zinc-blende HgSe (F4̄3m), +1.5% biaxial strain parallel to (001), zero out-of-plane strain
functional: r2SCAN+SOC
total energy per atom referenced to zero strain: 4.240 meV/atom
average in-plane stress (tensile positive): 1.502 GPa

FePdNi₂ (R3m), -1% uniaxial strain parallel to [0001]
functional: MACE-MPA-0 (machine-learned potential)
total energy per atom referenced to zero strain: 1.168 meV/atom
uniaxial normal stress (compression negative): -2.973 GPa

matlockite (PbFCl), -0.75% equibiaxial strain in (001)
functional: CHGNet 0.3.0 (machine-learned potential)
total energy per atom referenced to zero strain: 0.404 meV/atom
average in-plane stress (tensile positive): -0.344 GPa

YSc₂In₂N₅ (Immm), +1.6% equibiaxial strain in (001)
functional: GGA-PBE
total energy per atom referenced to zero strain: 7.360 meV/atom
average in-plane stress (tensile positive): 5.628 GPa

LaAlO₃ (I4/mcm), +2% equibiaxial strain in (001)
functional: PET-MAD-S 1.6+D3(BJ) (machine-learned potential)
total energy per atom referenced to zero strain: 9.693 meV/atom
average in-plane stress (tensile positive): 6.969 GPa

WAsBr, 2D sheet, strained +2% along both in-plane axes
functional: PET-OMAD-S (machine-learned potential)
total energy per atom referenced to zero strain: 7.718 meV/atom
average in-plane stress (tensile positive): 1.960 N/m

Ba2TiVS6 (P-3m1), +1.5% biaxial strain in the (11-20) plane
functional: DFT-LDA
total energy per atom referenced to zero strain: 3.614 meV/atom
average in-plane stress (tensile positive): 1.882 GPa

VWGe₂Si₂ (P4/mmm), -2% equibiaxial strain in (001)
functional: SevenNet-0 (machine-learned potential)
total energy per atom referenced to zero strain: 8.773 meV/atom
average in-plane stress (tensile positive): -5.032 GPa

Mo₂SSe₃, 2D sheet, +4% uniaxial strain along the shortest lattice vector, other dimensions fixed
functional: GGA-PBE
total energy per atom referenced to zero strain: 15.38 meV/atom
in-plane uniaxial stress (+ tensile, − compressive): 3.907 N/m

GeSiO₄ (P2₁), -3.6% biaxial strain parallel to (100), zero out-of-plane strain
functional: GGA-PBE
total energy per atom referenced to zero strain: 7.424 meV/atom
average in-plane stress (tensile positive): -2.044 GPa

TaNbO₅ (P2/m), -1.2% equibiaxial strain in (001)
functional: GGA-PBEsol
total energy per atom referenced to zero strain: 1.370 meV/atom
average in-plane stress (tensile positive): -0.761 GPa

Zr₂CN (R3̄m), +3% biaxial strain parallel to (0001), zero out-of-plane strain
functional: PET-OMat-S (machine-learned potential)
total energy per atom referenced to zero strain: 36.44 meV/atom
average in-plane stress (tensile positive): 14.62 GPa

In₂PAs (R3m), +2.4% equibiaxial strain in (0001)
functional: GFN1-xTB (tight binding)
total energy per atom referenced to zero strain: 9.507 meV/atom
average in-plane stress (tensile positive): 2.302 GPa

BaCaGa₄O₈ (Imm2), +2% equibiaxial strain in (001)
functional: GGA-PBEsol
total energy per atom referenced to zero strain: 4.891 meV/atom
average in-plane stress (tensile positive): 2.947 GPa

BaZn₂As₂ (Pnma), +3% uniaxial strain parallel to [100]
functional: DFT-LDA
total energy per atom referenced to zero strain: 3.190 meV/atom
uniaxial normal stress (compression negative): 1.866 GPa

AlTaO₄ (Cmmm), under +5.4% shear between [100] and [001]
functional: GGA-PBE
total energy per atom referenced to zero strain: 10.14 meV/atom
tangential stress: 5.668 GPa

SrPbZr₂O₆ (Pmm2), -2.4% uniaxial strain parallel to [010]
functional: MACE-MPA-0+D3(BJ) (machine-learned potential)
total energy per atom referenced to zero strain: 5.098 meV/atom
uniaxial normal stress (compression negative): -4.421 GPa

ScGa₃Al₂N₆ (Cm), +0.75% uniaxial strain parallel to [100]
functional: GGA-PBE
total energy per atom referenced to zero strain: 0.435 meV/atom
uniaxial normal stress (compression negative): 1.659 GPa

Pt₃Al (Pm3̄m), -1.5% uniaxial strain parallel to [110]
functional: EAM (force field)
total energy per atom referenced to zero strain: 2.029 meV/atom
uniaxial normal stress (compression negative): -2.945 GPa

ilmenite MgTiO₃, -3% uniaxial strain parallel to [112̄0]
functional: rigid-ion Morse (force field)
total energy per atom referenced to zero strain: 7.725 meV/atom
uniaxial normal stress (compression negative): -7.693 GPa

Al₅P₂As₃ (I4̄m2), +2% uniaxial strain parallel to [100]
functional: MACE-MPA-0 (machine-learned potential)
total energy per atom referenced to zero strain: 2.890 meV/atom
uniaxial normal stress (compression negative): 2.078 GPa

BaSrMo₂O₆ (P4/mmm), -2.4% equibiaxial strain in (001)
functional: GGA-PBEsol
remark: doubtful
total energy per atom referenced to zero strain: 23.05 meV/atom

TaWC₂ (P4/mmm), +2.4% biaxial strain parallel to (001), zero out-of-plane strain
functional: GGA-PBEsol
remark: doubtful
total energy per atom referenced to zero strain: 33.04 meV/atom

CoAuIn₄ (R3̄m), +1.2% equibiaxial strain in (101̄0)
functional: CHGNet 0.3.0 (machine-learned potential)
remark: doubtful: it relaxed to a cell whose proportions differ from the given one's by over 8%
total energy per atom referenced to zero strain: 0.384 meV/atom
average in-plane stress (tensile positive): 0.249 GPa

In3Ga2P3As2 (Imm2), -1.5% biaxial strain in the (010) plane
functional: SevenNet-0 (machine-learned potential)
total energy per atom referenced to zero strain: 3.489 meV/atom
average in-plane stress (tensile positive): -1.487 GPa

CaSe₂ (I4/mmm), +3% uniaxial strain parallel to [001]
functional: PBEsol+D3
total energy per atom referenced to zero strain: 3.218 meV/atom
uniaxial normal stress (compression negative): 1.362 GPa

NbSb₂ (C2/m), +1.6% equibiaxial strain in (010)
functional: MACE-MPA-0 (machine-learned potential)
total energy per atom referenced to zero strain: 6.407 meV/atom
average in-plane stress (tensile positive): 2.783 GPa

Ti₄Co₇Ge₆ (Im3̄m), -1% uniaxial strain parallel to [111]
functional: PET-MAD-S 1.6 (machine-learned potential)
total energy per atom referenced to zero strain: 1.105 meV/atom
uniaxial normal stress (compression negative): -2.788 GPa

ThSbTe (P4/nmm), +2% biaxial strain parallel to (100), zero out-of-plane strain
functional: r²SCAN
total energy per atom referenced to zero strain: 11.72 meV/atom
average in-plane stress (tensile positive): 2.958 GPa

PbCdGeS₄ (I4̄), +1.2% equibiaxial strain in (001)
functional: GGA-PBEsol
total energy per atom referenced to zero strain: 0.707 meV/atom
average in-plane stress (tensile positive): 0.363 GPa

MgZnO₂ (R3m), -1.2% uniaxial strain parallel to [112̄0]
functional: PET-OMat-S (machine-learned potential)
total energy per atom referenced to zero strain: 0.730 meV/atom
uniaxial normal stress (compression negative): -1.589 GPa

Sc5InN6 (P2/m), +2% uniaxial strain along [010]
functional: GGA-PBE
total energy per atom referenced to zero strain: 4.818 meV/atom
uniaxial normal stress (compression negative): 6.630 GPa